HSE06 + SOC gives holes in ordered Ge0.1875Si0.8125 [P1, triclinic] a Seebeck coefficient at 300 K and a carrier concentration of 1e+18 cm⁻³ of 478 μV K⁻¹, a Seebeck coefficient at 300 K and a carrier concentration of 1e+19 cm⁻³ of 289 μV K⁻¹, a Seebeck coefficient at 300 K and a carrier concentration of 1e+20 cm⁻³ of 134 μV K⁻¹ and a Seebeck coefficient at 300 K and a carrier concentration of 1e+21 cm⁻³ of 29 μV K⁻¹.